First-principles data

According to rev-vdW-DF2//r2SCAN+rVV10, the etch step (*N)SiF3 + CF4(g) → *N(CF3) + SiF4(g) (CF4 breaking the last Si-N back bond; once the site has reacted with 2 HF; the site also has a dative bond) on (0001) surface of β-Si$_3$N$_4$ with 6.0 NH$_2$ nm⁻² and 6.0 NH nm⁻² (lateral cell area of 1.50 nm²) (remark: not checked against measurements; the reference surface relaxed to a lower form) has an initial-state adsorption energy E$_{ads}$ (negative values indicate binding) of -0.14 eV and a net reaction energy including product desorption, relative to the separated reactants of -0.35 eV.

At the HSE06-D3(BJ)//r2SCAN+rVV10 level, the etch step (*NH)2(*O)Si(OH) + HCl(g) → (*NH)2(*O)SiCl + H2O(g) (HCl replacing OH) on amorphous Si$_2$N$_2$O terminated with 1.7 NH$_2$, 3.4 OH and 3.4 NH groups per nm² (reacting Si: initial d(Si-O) = 1.62, 1.66 Å, d(Si-N) = 1.70, 1.73 Å, 1.62 Å bond broken, 1.18 nm² supercell) (remark: not checked against measurements; a proton is already shared or passed in the adsorbed state; one patch of a glass that a learned potential made; one site of one small amorphous model; the surface is metastable, as it has a lower form) shows a binding energy of the reactant to the surface (negative if bound) of -0.84 eV.

According to r2SCAN+rVV10, the etch step CF4(g) → CF3 (on 2 Ru) + F (on 1 Al and 1 Ru) (CF4 breaking its C-F bond) on bare RuAl(110) surface (lateral cell area of 1.00 nm²) (remark: not checked against measurements; r2SCAN+rVV10's magnetism here may be an artefact) has an initial-state adsorption energy E$_{ads}$ (negative values indicate binding) of -0.23 eV.

At the RPBE//r2SCAN+rVV10 level, the etch step (*Si)2(*SiH)Si• + HCl(g) → (*Si)2(*SiH)SiCl + H(g) (the dangling bond taking Cl from HCl) on Si(100)-(2×1):H with one H per dimer atom (periodic slab with a lateral area of 1.18 nm²) (remark: not checked against measurements) shows a binding energy of the reactant to the surface (negative if bound) of 0.04 eV, an energy of the separated products relative to the separated reactants of 0.57 eV, a relative energy of the adsorbed product state (separated reactants = 0) of 0.59 eV and an energy required to desorb the volatile reaction product of -0.03 eV.

According to RPBE//r2SCAN+rVV10, the etch step HF(g) → F (on 1 Ti) + H (on 1 O), with the surface's Ti-F formed (HF splitting its H-F bond, starting over Ti and O) on fluorinated anatase TiO2(001), with 4.7 terminal F per nm² (1.28 nm² cell) (remark: not checked against measurements) has an initial-state adsorption energy E$_{ads}$ (negative values indicate binding) of 0.09 eV and a reaction energy from the separated reactants to the product of -0.07 eV.

According to HSE06-D3(BJ)//r2SCAN+rVV10, the ligand transfer O* + TaF5 → O-TaF4* + F*, which hands F to a top Mg atom (originally bonded to 5 O) on bare MgO(100) (1.41 nm² cell) (remark: not checked against measurements) has an initial-state adsorption energy E$_{ads}$ (negative values indicate binding) of -3.46 eV and a reaction energy from the separated reactants to the product of -0.82 eV.

At the rev-vdW-DF2//r2SCAN+rVV10 level, the reaction O-SiH2Me* + H2O → O-SiHMe(OH)* + H2 (co-reactant's ligand exchange; following O-H* + SiH3Me → O-SiH2Me* + H2; the grafted Si is bonded to one O of the surface) on amorphous SiO2 with 4.1 OH per nm² (1.45 nm² cell) (remark: not checked against measurements; one patch of a glass that a learned potential made) shows an initial-state adsorption energy ΔE$_{ads}$ (negative if energetically favourable) of -0.65 eV, an energy of the separated products relative to the separated reactants of -1.21 eV, a net energy change from isolated reactants to isolated products at the most favorable site examined of -1.29 eV, a relative energy of the adsorbed product state before desorption (separated reactants = 0) of -1.25 eV and an energy cost of releasing the product molecule from the surface into the gas phase of 0.04 eV.

According to r2SCAN+rVV10, the reaction O-Sn(iPr)(NMe2)2* + H2O → O-Sn(iPr)(NMe2)(OH)* + HNMe2 (co-reactant's ligand exchange; following O-H* + Sn(iPr)(NMe2)3 → O-Sn(iPr)(NMe2)2* + HNMe2; the grafted Sn is bonded to one O and two OH of the surface) on hydroxylated β-Ga$_2$O$_3$(010) with 5.8 terminal and 5.8 bridging OH/nm² (1.37 nm² slab cell) (remark: not checked against measurements; the reference surface relaxed to a lower form) has a binding energy before reaction (negative if bound) of -1.10 eV, a reaction energy for the lowest-energy site found, between separated reactants and separated products of -1.22 eV and an energy change from separated reactants to products still adsorbed on the surface of -0.53 eV.

At the r2SCAN+rVV10 level, the reaction O-H* + Si2Cl6 → O-Si(SiCl3)Cl2* + HCl (first ligand exchange; SiCl3 = trichlorosilyl) on 4H-SiC(0001), with one OH on each top Si atom (0.98 nm² cell) (remark: not checked against measurements; on the hexagonally stacked one of this polytype's two terraces) shows an initial-state adsorption energy ΔE$_{ads}$ (negative if energetically favourable) of -0.53 eV, an energy of the separated products relative to the separated reactants of -0.16 eV, a net energy change from isolated reactants to isolated products at the most favorable site examined of -0.29 eV, a relative energy of the adsorbed product state before desorption (separated reactants = 0) of -0.41 eV and an energy cost of releasing the product molecule from the surface into the gas phase of 0.25 eV.

According to HSE06-D3(BJ)//r2SCAN+rVV10, the reaction HfCl4 → HfCl3* + Cl* (dissociative adsorption) on pristine amorphous HfO$_2$ (periodic cell with a 1.19 nm² cross section) (remark: not checked against measurements; includes a rearrangement of the surface; one patch of a glass that a learned potential made) has an initial-state adsorption energy ΔE$_{ads}$ (negative if energetically favourable) of -3.67 eV.

At the rev-vdW-DF2//r2SCAN+rVV10 level, the ligand transfer O* + SiF4 → O-SiF3* + F*, which hands F to a top Y atom (originally bonded to 5 O) on bare bixbyite Y$_2$O$_3$(111) surface (lateral cell area of 1.94 nm²) (remark: not checked against measurements) shows an initial-state adsorption energy E$_{ads}$ (negative values indicate binding) of -2.11 eV.

According to rev-vdW-DF2//r2SCAN+rVV10, the reaction PH3(g) → PH2* + H* (dissociative adsorption; PH2 goes to the Ga atom and H to the N atom) at two bonded surface atoms (bare Ga and bare N) on clean (10$\bar{1}$0)-oriented GaN surface (1.32 nm² slab cell) (remark: not checked against measurements) has a binding energy before reaction (negative if bound) of -0.92 eV and a reaction energy relative to the separated reactants of -2.19 eV.